Computed values

Zr3Re5Os (R-3) / r²SCAN / net magnetic moment μ 0.0 Bohr magnetons per atom
(110) PbO surface (Im-3) / r²SCAN (remark: perhaps lowered by a distortion) / surface energy σ 0.2 J/m^2
Hf3Ni4Sb4 (I-42m) / DD-r²SCANH with spin-orbit coupling / calculated band-gap energy 0.9 eV
Ca5Y2O8 (C2/m) / r²SCAN / bulk modulus K 108 GPa
tetragonal LaVO4 (I41/amd) / PBE0 / calculated Eg (direct) 5.47 eV / density 4.64 g cm⁻³
Zr4O5N2 (C2/m) / GGA-PBEsol / average volume per atom 14 Å3/atom
(110) ScAlGeO5 surface (Pbam) / r²SCAN (remark: may be polar) / surface energy σ 1.9 J/m^2
CdZnSnGeN4 (Pc) / r²SCAN+rVV10 / net magnetic moment μ 0.0 Bohr magnetons per atom
CsY4Bi3Te2 (R-3m) / r²SCAN+rVV10 / average volume per atom 34 Å3/atom
TeO2F2 (P21/c) / r²SCAN / net magnetic moment μ 0.0 Bohr magnetons per atom
Co2NiGe3 (Pnma) / r²SCAN / largest local moment 0.88 μB
TlAt (Cmcm) / HSE06+D3 / calculated Eg (direct) 1.92 eV / density 8.94 g cm⁻³
Rh3SbTe2 (P63/mmc) / r²SCAN+rVV10 / density 8.86 g cm⁻³ / formation energy ΔEcp relative to the most competing phases 216 meV/atom / cohesive energy 4.44 eV atom⁻¹ / DOS at the Fermi level 0.50 per eV per atom
(11-20) B2AsP surface (P3m1) / r²SCAN / surface energy σ 1.4 J/m^2
CdIn2SnN4 (Pmn21) / the study of doping limits (r²SCAN+rVV10, against HSE06's band edges) / p-type pinning level E_pin − E_VBM 2.00 eV / n-type doping limit below the conduction band minimum -1.76 eV
(301) TiB surface (Pnma) / r²SCAN / surface energy σ 3.3 J/m^2
ScRhTe (F-43m) / r²SCAN / net magnetic moment μ 0.0 Bohr magnetons per atom
TiV2CrTc2 (Cmmm) / r²SCAN / bulk modulus K 195 GPa
AgCd2InS4 (Cm) / r²SCAN+rVV10 / net magnetic moment μ 0.0 Bohr magnetons per atom
Ca2YHf3Sb6 (C2/m) / r²SCAN / calculated band-gap energy 0.0 eV
BiCu2SbS4 (Pmn21) / r²SCAN+rVV10 / net magnetic moment μ 0.0 Bohr magnetons per atom
BeGa2SnP4 (I-4) / r²SCAN+rVV10 / bulk modulus K 86 GPa
Hf2Bi (I4/mmm) / r²SCAN / bulk modulus K 111 GPa
(101) Sm2GeSb surface (Cmcm) / r²SCAN / vacuum work function 3.7 eV
Cs2SnF4 (Pmmn) / r²SCAN / E_form -2.7 eV atom⁻¹
Sc3CO2 (Immm) / r²SCAN / average volume per atom 12 Å3/atom
(010) AgReTe4 surface (P21/c), slab: large / RPBE / RPBE-calculated hydrogen adsorption energy ΔE_H* -0.06 eV / RPBE-calculated chlorine adsorption energy ΔE_Cl* -0.47 eV / difference in energy of adsorption (H minus Cl) at the GGA-RPBE level 0.41 eV
Mn2FeGe3 (Cmmm) / r²SCAN / density 7.14 g cm⁻³ / formation energy ΔEcp relative to the most competing phases 54 meV/atom / cohesive energy 3.87 eV atom⁻¹ / DOS at the Fermi level 0.38 per eV per atom
MgAl2Si10O24 (P1) / r²SCAN / E_form -3.0 eV atom⁻¹
MnGe2O6 (Pbcn) / r²SCAN / density 5.99 g cm⁻³ / formation energy ΔEcp relative to the most competing phases 37 meV/atom / cohesive energy 4.96 eV atom⁻¹
ordered ZnTe0.8Se0.2 (C2) / r²SCAN / average volume per atom 27 Å3/atom
IrPd2BiSbTe (Pnma) / GGA-PBEsol / E_form -0.3 eV atom⁻¹